[DFT-r2SCAN] AuIn5 (space group C2/m): plasma frequency = 7.13 eV, rms Fermi velocity = 11.0 ×10⁵ m/s, resistivity times mean free path = 11.1 ×10⁻¹⁶ Ω m², lowest plasma frequency = 6.36 eV, highest plasma frequency = 8.27 eV, resistivity times mean free path along best axis = 8.79 ×10⁻¹⁶ Ω m²
[DFT-r2SCAN] ScNi₄Ga₂ (space group Fmmm): plasma frequency = 4.17 eV, rms Fermi velocity = 3.43 ×10⁵ m/s, resistivity times mean free path = 10.5 ×10⁻¹⁶ Ω m², lowest plasma frequency = 3.61 eV, highest plasma frequency = 4.72 eV, resistivity times mean free path along best axis = 9.00 ×10⁻¹⁶ Ω m²
[DFT-r2SCAN] Y₃Pt₂Zn (space group P4/mmm): plasma frequency = 4.73 eV, rms Fermi velocity = 5.79 ×10⁵ m/s, resistivity times mean free path = 13.4 ×10⁻¹⁶ Ω m², lowest plasma frequency = 2.95 eV, highest plasma frequency = 5.40 eV, resistivity times mean free path along best axis = 10.4 ×10⁻¹⁶ Ω m²
[DFT-r2SCAN] Sr₂LaCu₆ (space group P6/mmm): plasma frequency = 4.39 eV, rms Fermi velocity = 5.19 ×10⁵ m/s, resistivity times mean free path = 14.7 ×10⁻¹⁶ Ω m², lowest plasma frequency = 3.81 eV, highest plasma frequency = 4.65 eV, resistivity times mean free path along best axis = 13.9 ×10⁻¹⁶ Ω m²
[r²SCAN+rVV10] In3SbS2 (space group Pmn21): plasma frequency = 4.63 eV, rms Fermi velocity = 8.15 ×10⁵ m/s, resistivity times mean free path = 20.1 ×10⁻¹⁶ Ω m², lowest plasma frequency = 3.17 eV, highest plasma frequency = 5.31 eV, resistivity times mean free path along best axis = 15.3 ×10⁻¹⁶ Ω m²
[DFT-r2SCAN] Ca₃Ni₄Ge₄ (space group Immm): plasma frequency = 3.91 eV, rms Fermi velocity = 4.41 ×10⁵ m/s, resistivity times mean free path = 15.1 ×10⁻¹⁶ Ω m², lowest plasma frequency = 2.51 eV, highest plasma frequency = 4.78 eV, resistivity times mean free path along best axis = 10.4 ×10⁻¹⁶ Ω m²
[DFT-r2SCAN] CeNi₂Al₃ (space group P6/mmm): plasma frequency = 3.36 eV, rms Fermi velocity = 3.35 ×10⁵ m/s, resistivity times mean free path = 16.7 ×10⁻¹⁶ Ω m², lowest plasma frequency = 3.14 eV, highest plasma frequency = 3.75 eV, resistivity times mean free path along best axis = 16.2 ×10⁻¹⁶ Ω m²
[DFT-r2SCAN] La₂CoB₁₀ (space group Pbam): plasma frequency = 2.93 eV, rms Fermi velocity = 4.06 ×10⁵ m/s, resistivity times mean free path = 24.5 ×10⁻¹⁶ Ω m², lowest plasma frequency = 2.57 eV, highest plasma frequency = 3.52 eV, resistivity times mean free path along best axis = 17.7 ×10⁻¹⁶ Ω m²
[DFT-r2SCAN] FeSi-type PdGa: plasma frequency = 4.69 eV, rms Fermi velocity = 6.91 ×10⁵ m/s, resistivity times mean free path = 16.2 ×10⁻¹⁶ Ω m²
[DFT-r2SCAN] Hf₆Ru₇Ga₁₆ (space group Fm3̄m): plasma frequency = 2.45 eV, rms Fermi velocity = 2.75 ×10⁵ m/s, resistivity times mean free path = 25.7 ×10⁻¹⁶ Ω m²
[DFT-r2SCAN] Tm₅Si₂Sb₂ (space group Cmce): plasma frequency = 2.08 eV, rms Fermi velocity = 2.67 ×10⁵ m/s, resistivity times mean free path = 33.7 ×10⁻¹⁶ Ω m², lowest plasma frequency = 1.37 eV, highest plasma frequency = 2.40 eV, resistivity times mean free path along best axis = 27.8 ×10⁻¹⁶ Ω m²
[DFT-r2SCAN] Ti2IrGa (space group Cmmm): plasma frequency = 4.30 eV, rms Fermi velocity = 4.10 ×10⁵ m/s, resistivity times mean free path = 11.8 ×10⁻¹⁶ Ω m², lowest plasma frequency = 3.24 eV, highest plasma frequency = 5.32 eV, resistivity times mean free path along best axis = 7.96 ×10⁻¹⁶ Ω m²
[DFT-r2SCAN] tetragonal Mo2B (space group I4/mcm): plasma frequency = 5.78 eV, rms Fermi velocity = 4.88 ×10⁵ m/s, resistivity times mean free path = 7.87 ×10⁻¹⁶ Ω m², lowest plasma frequency = 5.54 eV, highest plasma frequency = 6.22 eV, resistivity times mean free path along best axis = 6.57 ×10⁻¹⁶ Ω m²
[DFT-r2SCAN] TaGa₂ (space group I4₁/amd): plasma frequency = 3.21 eV, rms Fermi velocity = 4.92 ×10⁵ m/s, resistivity times mean free path = 24.9 ×10⁻¹⁶ Ω m², lowest plasma frequency = 2.35 eV, highest plasma frequency = 3.56 eV, resistivity times mean free path along best axis = 20.3 ×10⁻¹⁶ Ω m²
[DFT-r2SCAN] Y₂Ru₂Ga (space group Immm): plasma frequency = 3.75 eV, rms Fermi velocity = 3.88 ×10⁵ m/s, resistivity times mean free path = 15.2 ×10⁻¹⁶ Ω m², lowest plasma frequency = 2.86 eV, highest plasma frequency = 4.32 eV, resistivity times mean free path along best axis = 13.1 ×10⁻¹⁶ Ω m²
[DFT-r2SCAN] Ni₂Zn₃Si (space group Fd3̄m): plasma frequency = 4.85 eV, rms Fermi velocity = 6.12 ×10⁵ m/s, resistivity times mean free path = 13.2 ×10⁻¹⁶ Ω m²
[DFT-r2SCAN] Ti₃VRh₂ (space group Cmmm): plasma frequency = 2.54 eV, rms Fermi velocity = 2.76 ×10⁵ m/s, resistivity times mean free path = 24.1 ×10⁻¹⁶ Ω m², lowest plasma frequency = 2.11 eV, highest plasma frequency = 2.73 eV, resistivity times mean free path along best axis = 19.3 ×10⁻¹⁶ Ω m²
[r²SCAN+U+rVV10] Fr₃Co₂Br₈ (space group R3̄m): plasma frequency = 0.99 eV, rms Fermi velocity = 1.42 ×10⁵ m/s, resistivity times mean free path = 81.9 ×10⁻¹⁶ Ω m², lowest plasma frequency = 0.21 eV, highest plasma frequency = 1.21 eV, resistivity times mean free path along best axis = 56.1 ×10⁻¹⁶ Ω m²
[DFT-r2SCAN] Ti₄CSe₅ (space group C2/m): plasma frequency = 2.52 eV, rms Fermi velocity = 3.04 ×10⁵ m/s, resistivity times mean free path = 25.9 ×10⁻¹⁶ Ω m², lowest plasma frequency = 1.15 eV, highest plasma frequency = 3.72 eV, resistivity times mean free path along best axis = 13.1 ×10⁻¹⁶ Ω m²
[DFT-r2SCAN] RhCuZn₆ (space group Pmm2): plasma frequency = 6.30 eV, rms Fermi velocity = 8.66 ×10⁵ m/s, resistivity times mean free path = 11.3 ×10⁻¹⁶ Ω m², lowest plasma frequency = 4.78 eV, highest plasma frequency = 7.95 eV, resistivity times mean free path along best axis = 7.47 ×10⁻¹⁶ Ω m²
[DFT-r2SCAN] Mg₆Zn₅Sn (space group Immm): plasma frequency = 7.88 eV, rms Fermi velocity = 11.5 ×10⁵ m/s, resistivity times mean free path = 9.60 ×10⁻¹⁶ Ω m², lowest plasma frequency = 7.42 eV, highest plasma frequency = 8.25 eV, resistivity times mean free path along best axis = 8.83 ×10⁻¹⁶ Ω m²
[DFT-r2SCAN] CoNiB (space group Fdd2): plasma frequency = 2.86 eV, rms Fermi velocity = 2.25 ×10⁵ m/s, resistivity times mean free path = 15.4 ×10⁻¹⁶ Ω m², lowest plasma frequency = 2.65 eV, highest plasma frequency = 3.09 eV, resistivity times mean free path along best axis = 12.4 ×10⁻¹⁶ Ω m²
[DFT-r2SCAN] Sr₂CuZn₃ (space group Fmmm): plasma frequency = 5.18 eV, rms Fermi velocity = 6.24 ×10⁵ m/s, resistivity times mean free path = 12.6 ×10⁻¹⁶ Ω m², lowest plasma frequency = 4.16 eV, highest plasma frequency = 5.66 eV, resistivity times mean free path along best axis = 11.0 ×10⁻¹⁶ Ω m²
[DFT-r2SCAN] La₂TaPt₄Ge₃ (space group P4̄m2): plasma frequency = 3.06 eV, rms Fermi velocity = 3.12 ×10⁵ m/s, resistivity times mean free path = 18.0 ×10⁻¹⁶ Ω m², lowest plasma frequency = 2.37 eV, highest plasma frequency = 3.35 eV, resistivity times mean free path along best axis = 15.6 ×10⁻¹⁶ Ω m²